DFT-PBEsol predicts that TiZr2Ga2 (P4/mbm) has a bulk modulus of 123 GPa.
PET-OMat-S (machine-learned potential) gives YGaSe2 (R-3m) a lowest optical phonon at the zone centre (negative if imaginary) of 55.38 cm⁻¹.